{"compound": "RbTl2BS3", "space_group": "P2_1", "method": "r²SCAN+rVV10", "formation energy from the elements [eV per atom]": -0.76}
{"compound": "ScThN2", "space_group": "R-3m", "method": "r2SCAN", "formation energy from the elements [eV per atom]": -1.80}
{"compound": "Rb3BrF2", "space_group": "Immm", "method": "r2SCAN", "formation energy from the elements [eV per atom]": -2.56}
{"compound": "In3AsTe2Br2", "space_group": "P3m1", "method": "r2SCAN", "formation energy from the elements [eV per atom]": -0.62}